{"compound": "(110) AlAs surface", "system": "10.0 Å film", "method": "DFT (PBEsol)", "specific surface energy [J m-2]": 0.82}